DFT results

Task: estimate the r²SCAN+rVV10 result for Mg4NaTi in Pmma.
Answer: enthalpy of formation 0.11 eV per atom